We ran r2SCAN on V2GeP3 (Cm) and found that its elastic shear modulus is 97 GPa and its Young's modulus of elasticity is 235 GPa. When MnFe3Ga (P21/m) is calculated with r2SCAN, the elastic shear modulus is 57 GPa and the Young's modulus of elasticity is 149 GPa. We ran r2SCAN+U on low-temperature tetragonal La2NiO4 and found that its elastic shear modulus is 55 GPa and its Young's modulus of elasticity is 145 GPa. We ran r2SCAN on SrB2S4 (No. 148) and found that its elastic shear modulus is 11 GPa and its Young's modulus of elasticity is 29 GPa. We ran r2SCAN on MoAs2 (C2/m) and found that its elastic shear modulus is 95 GPa and its Young's modulus of elasticity is 236 GPa. We ran r2SCAN+rVV10 on RePt3 (No. 166) and found that its elastic shear modulus is 106 GPa and its Young's modulus of elasticity is 285 GPa. We ran r2SCAN on Pt3AuSb8 (No. 148) and found that its elastic shear modulus is 55 GPa and its Young's modulus of elasticity is 141 GPa. We ran r2SCAN on Hf2N2Te (No. 164) and found that its elastic shear modulus is 78 GPa and its Young's modulus of elasticity is 199 GPa. We ran r2SCAN on TaPd10Cu4 (Immm) and found that its elastic shear modulus is 61 GPa and its Young's modulus of elasticity is 164 GPa. We ran r2SCAN on Rh2(SO4)3 (rhodium sulphate) (No. 148) and found that its elastic shear modulus is 43 GPa and its Young's modulus of elasticity is 108 GPa. When Y6WMo5O18 (No. 4) is calculated with r2SCAN+U, the elastic shear modulus is 70 GPa and the Young's modulus of elasticity is 186 GPa. When LuCo4B4 (P42/n) is calculated with r2SCAN, the elastic shear modulus is 120 GPa and the Young's modulus of elasticity is 306 GPa.